DFT results

| Crystal | Case | Functional | Remark | Polar displacement parallel to a averaged over magnesium sites [Å] | Mean Mg polar displacement along the b axis [Å] | Polar displacement parallel to c averaged over magnesium sites [Å] | P_ion (formal charges) [μC cm⁻²] |
|---|---|---|---|---|---|---|---|
| rock-salt MgO with 2 B on Mg sites and 1 Mg vacancy in a 16-formula-unit supercell | lowest arrangement found, stress-free, space group Fmm2, pseudocubic axes a ≤ b ≤ c | r2SCAN+rVV10 | not checked against measurements; includes local shifts around the defects | 0.000 | 0.000 | 0.111 | 32.2 |